DFT results

| formula | symmetry | theory | calculated band gap [eV] |
|---|---|---|---|
| NpH2Br8 | C2/m | r²SCAN+rVV10 | 1.15 |